Simulation summary

We ran VASP (PBEsol with hybrid band edges) on a 4H-SiC sample with 10^17.4 aluminum impurity atoms per cubic centimeter, grown at an anion share of 1 and a temperature of 1200 °C and found that its decimal logarithm of the hole number density per cubic centimetre is 15.50 and its solute supersaturation Δμ is -0.609 eV.

When SnSe, doped with 10^20.42 cm⁻³ Na, grown at 700 °C with anion share 0.7 is calculated with our DFT code (r2SCAN), the decimal logarithm of the hole number density per cubic centimetre is 20.47, the EA − EV is 0.00104 eV, the log10 of the compensating charge density in cm⁻³ is 17.14 and the solute supersaturation Δμ is -0.106 eV.

We ran our DFT code (r2SCAN) on 10^20.45 cm⁻³ Ga-doped Ge after growth at 600 °C in 10^−4 bar of hydrogen followed by an anneal at 600 °C and found that its decimal logarithm of the hole number density per cubic centimetre is 20.45 and its EA − EV is 0.00847 eV.